Calculations on the reaction O-H* + Hf(OiPr)4 → O-Hf(OiPr)3* + iPrOH (Hf(OiPr)4 = tetraisopropoxohafnium) on amorphous SiO2 surface with an OH density of 4.1 nm⁻² (1.45 nm² cell) with r²SCAN+rVV10 (remark: this method missed its lab check on barriers; a lower path may exist; one patch of a glass that a learned potential made; the slab has a lower form) yield a transition-state energy relative to the adsorbed state of 0.36 eV and a TS energy relative to separated reactants of -1.32 eV.

Calculations on the reaction C4H10O3P* + H2O → BuPO3H2 + OH* at a full inhibitor layer of butylphosphonic acid (bound by BuPO3H2 + OH* → PC4H10O3* + H2O; 3.3 per nm²) on amorphous HfO2 with 6.7 OH per nm² (1.19 nm² cell) with optB88-vdW//r²SCAN+rVV10 (remark: r2SCAN+rVV10 missed its lab check on layers' densities and losses; includes a rearrangement of the surface; one patch of a glass that a learned potential made; the saddle may be that of another motion) yield a transition-state energy relative to the adsorbed state of 0.86 eV.